Calculated properties

At the r²SCAN level, Pr₈RhV₄O₃₂As₃ (space group I-42m) (remark: 4f moments left out) shows a total magnetic moment per atom of 0.00 μ_B/atom.
According to r2SCAN+rVV10, InCs₂BTe₅ (space group P1) has a total magnetic moment per atom of 0.00 μ_B/atom.